First-principles data

HSE06 run on tetragonal ZrSc4 (I4/m, no. 87), (110) surface plane, 5.1 Å film finished: density of states within about 0.2 eV of the Fermi level = 1.512 states/eV per atom
v2-sregTM run on tetragonal CuTiHf (P4/nmm, no. 129) finished: density of states within about 0.2 eV of the Fermi level = 0.556 states/eV per atom
PBEsol run on trigonal BiIn2Ni2 (P3m1, no. 156), (11-20) surface plane, 4.4 Å film (remark: doubtful) finished: density of states within about 0.2 eV of the Fermi level = 0.640 states/eV per atom
HSE06 run on Ag2Al (P4/nmm), (100) surface, 4.3 Å film (remark: doubtful) finished: density of states within about 0.2 eV of the Fermi level = 0.261 states/eV per atom
r²SCAN run on LaAuZn2Ge (I4mm) finished: density of states within about 0.2 eV of the Fermi level = 0.389 states/eV per atom
optB88-vdW run on orthorhombic ZnSr (Pnma, no. 62), (001) surface plane, 15.5 Å film finished: density of states within about 0.2 eV of the Fermi level = 0.907 states/eV per atom
r²SCAN run on Ni2Si (P4/nmm), (100) surface, 8.5 Å film finished: density of states within about 0.2 eV of the Fermi level = 0.343 states/eV per atom
HSE06 run on cubic TlEr (Pm-3m, no. 221) finished: density of states within about 0.2 eV of the Fermi level = 0.490 states/eV per atom, spin polarisation near the Fermi level = -1.41 %, largest spin moment on one atom = 3.131 μB
LDA run on TaMoS3Se (Cm), sheet, 2 layers finished: density of states within about 0.2 eV of the Fermi level = 0.500 states/eV per atom
PBEsol run on rhombohedral AuPt3Sb8 (R-3, no. 148), (0001) surface plane, 7.5 Å film finished: density of states within about 0.2 eV of the Fermi level = 0.657 states/eV per atom
HSE06 run on ScZr4N4 (I4/m), (001) surface, 6.8 Å film finished: density of states within about 0.2 eV of the Fermi level = 0.290 states/eV per atom
PBEsol run on tetragonal GaTi3C (P4/mbm, no. 127), (101) surface plane, 11.8 Å film finished: density of states within about 0.2 eV of the Fermi level = 0.866 states/eV per atom
r²SCAN run on rhombohedral NiCoRhIr (R3m, no. 160), (11-20) surface plane, 5.3 Å film finished: density of states within about 0.2 eV of the Fermi level = 1.170 states/eV per atom, spin polarisation near the Fermi level = -28.12 %, largest spin moment on one atom = 2.217 μB
HSE06 run on orthorhombic Cu6Ag (Immm, no. 71), (010) surface plane, 5.2 Å film finished: density of states within about 0.2 eV of the Fermi level = 0.258 states/eV per atom
SOGGA run on SnInZn2Ba, (100) thin film, about 9 Å thick (on the ordered crystal's own axes), with Ag for the outermost In finished: density of states within about 0.2 eV of the Fermi level = 0.430 states/eV per atom
HSE06 run on monoclinic ZrSc5Sb6 (C2/m, no. 12), (010) surface plane, 6.1 Å film finished: density of states within about 0.2 eV of the Fermi level = 0.501 states/eV per atom